GaAl6N3P4 in R3m by WC → calculated E$_{gap}$ 0.00 eV
Ta$_2$MoCB$_2$ in Pm by HSE06 → calculated E$_{gap}$ 0.00 eV
cinnabar-type mercuric oxide by HSE06+D3(BJ) → calculated E$_{gap}$ 2.15 eV [expt.: HgO (Pnma): band gap 2.19 eV (photoconductivity)]
BP (boron phosphide) in R-3m by LDA (VWN) → calculated E$_{gap}$ 0.74 eV [expt.: BP (zinc blende, F-43m): band gap 2.0 eV]